Calculated properties

CoCp2 adsorbed on TiN(111), with a full layer of O in the places of the next N, and H on one O in three, 1.08 intact molecules per nm² / r²SCAN+rVV10 (remark: an idealized termination) / shortest nonbonded distance from adsorbate Co to surface H 2.75 Å / largest change in Co-C bond length on adsorption -0.024 Å